Simulation summary

formula; space group; case; functional; remark; result
monoclinic zirconium dioxide; P2_1/c, monoclinic; interstitial Zr, charge -1, spin 1/2, about C1 symmetry, nucleus: O with 4 Zr at 2.10 to 2.30 Å, 2.21 Å from the atom with the most spin; HSE06; -; net p spin on the atom (in its PAW sphere) 0.013 electrons
Sn in place of one W atom 4.6 Å below the W(100) surface; -; -; RPBE on rescaled rev-vdW-DF2 geometries; the same calculation in rev-vdW-DF2 missed its lab check on pure metals; substitution energy (Sn taken from solid α-Sn, W returned to solid W) 2.27 eV